Within RPBE + transition-state theory with a kT/h prefactor, a Si dangling bond backed by three C near the nitrided SiO2/4H-SiC interface on the polar faces (0.7 Å into the 4H-SiC from interface 1, the Si face, (0001), of 4H-SiC against nitrided SiO2, total charge 0, reaction: Si-H → H in one of that atom's back bonds) (remark: one path at one site in one model; the same calculation in HSE06 missed its lab check) is found to have a log10(k_f/s⁻¹) with zero-point energy correction at 125 °C of -26.9 and a log10(k_f/s⁻¹) with zero-point energy correction at 400 °C of -10.4.